DFT results

- ScCoFeGe2 [I-4m2]: HSE06 hybrid DFT bulk modulus 153 GPa
- Au₂GeSiS₄ [Fmm2]: r2SCAN meta-GGA heat of formation -0.2 eV atom⁻¹
- GaB2NP2 [P3m1]: DFT (PBEsol) (remark: without LO-TO splitting) maximum zone-center phonon frequency (no LO-TO splitting) 920 cm⁻¹
- AlB2P3 [P3m1], at 10 GPa: DFT (PBEsol) ΔV/V0 -7.535 %
- TiS [P6₃/mmc]: DFT (PBEsol) heat of formation -1.6 eV atom⁻¹; vs experiment: formation enthalpy = -65 kcal/mol (298 K)
- Y₂S₂Te [Immm]: LAK (remark: doubtful: it includes the strain energy of another functional's geometry) heat of formation -2.1 eV atom⁻¹
- Hf₂N [I4₁/amd]: WC DOS within ~0.2 eV of EF 0.425 states/eV per atom
- ZrNiGe [P6₃mc]: r2SCAN meta-GGA c-axis resistivity scaling figure of merit (ρ0λ) 60.49 10⁻¹⁶ Ω m²
- Lu₂S₂BrI [Pmm2]: MVS mh* (harmonic average over directions) 0.570 mₑ
- SrPbCd₂O₂S₂ [P3m1], in the SrPbZn₂O₂S₂ lattice: HSE03 calculated lowest direct band-gap energy E_dir 3.039 eV
- GaBr₂I [P-1], at a pressure of 4 GPa: HSE06+D3 mean atomic volume 29 A^3/atom
- Mo₃AlGa₂Sb₃ [Fmm2], biaxial ε∥ = -1.6%, (100) plane: PET-OMAD-S (machine-learned potential) wavenumber of the lowest-lying optical phonon at the Brillouin zone centre (negative if imaginary) 104.8 cm⁻¹
- LaLuV₂O₈ [I-4m2], in the LuInV₂O₈ lattice: HISS (remark: without LO-TO splitting) maximum zone-center phonon frequency (no LO-TO splitting) 1069 cm⁻¹
- rhombohedral Al₄C₃ [R-3m], +1% [11-20] uniaxial strain: r2SCAN meta-GGA E(ε) − E(0) 1.041 meV/atom, uniaxial stress (+ tensile, − compressive) 2.955 GPa
- Mo₂SnP [Pmn2₁]: r2SCAN meta-GGA mean atomic volume 17 A^3/atom
- Ba₂BiNbO₆ [C2/m]: DFT (PBEsol) modulus of rigidity (Hill average) 43.65 GPa, polycrystalline Young's modulus (Hill) 118.0 GPa, Poisson's ratio (Voigt–Reuss–Hill average) 0.352, speed of sound (longitudinal, polycrystalline) 5.147 km s⁻¹, shear sound speed (polycrystalline) 2.460 km s⁻¹